According to DFT (r2SCAN), the recoil ejection of Hf from the surface of rearranged form of bare monoclinic HfO2(001), then modified (added HCl: 0.9 per nm²) (kick along the outward normal to the Hf atom, which has 5 Hf-O and 1 Hf-Cl bonds to the surface and lies 1.97 Å below the highest atom, 1.06 nm² cell at 0 K) has a mean length of its Hf-O bonds to the surface (before the kick) of 2.09 Å, a length of its Hf-Cl bond to the surface (before the kick) of 2.56 Å, a Bader charge of the kicked Hf (before the kick) of 2.57 e, a mean Bader charge of the Cl bonded to it (before the kick) of -0.71 e and a mean Bader charge of the O bonded to it (before the kick) of -1.28 e.